Formula & System & Method & Remark & Result \\
\hline
N replacing O, plus added H, near the interface of an amorphous Al2O3 layer on amorphous InGa3Zn2O8 & 6.3 Å from interface 1 on the amorphous InGa3Zn2O8 side & r2SCAN & one site in one model; a metastable level in HSE06; the glass itself may hold the carrier; the same calculation in HSE06 missed its lab check & trap energy E_T − E_V for the +1/0 transition, with respect to the a-InGa3Zn2O8 valence band 0.91 eV \\
complex of one oxygen vacancy and 2 fluorine atoms near the a-HfO2/a-InGa3Zn2O8 interface & 0.1 Å from interface 2 on the amorphous HfO2 side & HSE06 & one site in one model; a metastable level; includes a wider rearrangement of the stack; involves a charge at which the stack's own anions bond to each other; this method missed its lab check & trap energy E_T − E_V for the +2/+1 transition, with respect to the a-InGa3Zn2O8 valence band 1.30 eV \\